Simulation summary

Q: What does harmonic transition-state theory on rev-vdW-DF2 give for the reaction MoBr4* → MoBr3* + Br* on Mo(110) precovered with 8.0 N per nm² (1.12 nm² cell) (remark: this method missed its lab check on clean surfaces' barriers; the layer rearranges into a higher form than its reference, and a lower one may exist; an adsorbed state may be short-lived; it may split as it lands; the saddle has no imaginary mode on a rigid slab)?
A: The lg(k_fwd/s⁻¹) at 200 °C is 7.7, the lg(k_fwd/s⁻¹) at 300 °C is 8.6 and the lg(k_fwd/s⁻¹) at 400 °C is 9.2.

Task: estimate the harmonic transition-state theory on r2SCAN+rVV10//rev-vdW-DF2 result for the reaction SiClCH3* → SiCH3* + Cl* on Ni(111) (remark: the same calculation in rev-vdW-DF2 missed its lab check on barriers).
Answer: lg(k_fwd/s⁻¹) at 200 °C 11.2, lg(k_fwd/s⁻¹) at 300 °C 11.4, lg(k_fwd/s⁻¹) at 400 °C 11.6 and 300 °C reverse rate constant per site at unit coverages, log10(k/s⁻¹) 6.4

Task: estimate the harmonic transition-state theory on rev-vdW-DF2 result for the surface reaction SiF4_ads → SiF3_ads + F_ads on CoSi(100), Co/Si termination (remark: this method missed its lab check on barriers; DFT didn't follow the whole path).
Answer: lg(k_fwd/s⁻¹) at 200 °C 3.0, lg(k_fwd/s⁻¹) at 300 °C 4.5, lg(k_fwd/s⁻¹) at 400 °C 5.6, 300 °C reverse rate constant per site at unit coverages, log10(k/s⁻¹) -0.7 and log10 of the fraction of gas-phase collisions with the surface that lead to reaction at 300 °C -8.6

Task: estimate the harmonic transition-state theory on r2SCAN+rVV10//rev-vdW-DF2 result for the reaction CFO* → CF* + O* on Ir(211) (remark: the same calculation in rev-vdW-DF2 missed its lab check on barriers).
Answer: lg(k_fwd/s⁻¹) at 200 °C -3.6, lg(k_fwd/s⁻¹) at 300 °C -0.8, lg(k_fwd/s⁻¹) at 400 °C 1.1 and 300 °C reverse rate constant per site at unit coverages, log10(k/s⁻¹) -1.5

Task: estimate the harmonic transition-state theory on rev-vdW-DF2 result for scission of surface-bound Al(CH3)Cl into surface-bound AlCl and CH3 on Cu(111) (remark: this method missed its lab check on barriers).
Answer: lg(k_fwd/s⁻¹) at 200 °C 3.7, lg(k_fwd/s⁻¹) at 300 °C 5.1, lg(k_fwd/s⁻¹) at 400 °C 6.2 and 300 °C reverse rate constant per site at unit coverages, log10(k/s⁻¹) 10.1

Q: What does harmonic transition-state theory on RPBE//rev-vdW-DF2 give for the reaction Ru(chd)* → Ru* + chd* on Ru(0001) precovered with 1.9 C6H6 per nm² (1.59 nm² cell, chd: 1,3-cyclohexadiene) (remark: the saddle is mainly another motion than the bond's breaking)?
A: The lg(k_fwd/s⁻¹) at 200 °C is -19.2, the lg(k_fwd/s⁻¹) at 300 °C is -13.8, the lg(k_fwd/s⁻¹) at 400 °C is -10.0 and the 300 °C reverse rate constant per site at unit coverages, log10(k/s⁻¹) is -0.5.

Q: What does harmonic transition-state theory on optB88-vdW//rev-vdW-DF2 give for the dissociation of adsorbed CH3CH(CH3)NC(CH2)NCH(CH3)CH3 into adsorbed CH3CH(CH3)NCCH2 and CH3CH(CH3)N on the Si-terminated CoSi2(111) surface (remark: the same calculation in rev-vdW-DF2 missed its lab check on barriers)?
A: The lg(k_fwd/s⁻¹) at 200 °C is 4.7, the lg(k_fwd/s⁻¹) at 300 °C is 6.4, the lg(k_fwd/s⁻¹) at 400 °C is 7.5 and the 300 °C reverse rate constant per site at unit coverages, log10(k/s⁻¹) is 4.5.

Q: What does harmonic transition-state theory on rev-vdW-DF2 give for the reaction MoBr* → Mo* + Br* on Si-terminated tetragonal MoSi2(112) (remark: this method missed its lab check on barriers)?
A: The lg(k_fwd/s⁻¹) at 200 °C is 2.7, the lg(k_fwd/s⁻¹) at 300 °C is 4.4, the lg(k_fwd/s⁻¹) at 400 °C is 5.6 and the 300 °C reverse rate constant per site at unit coverages, log10(k/s⁻¹) is 10.4.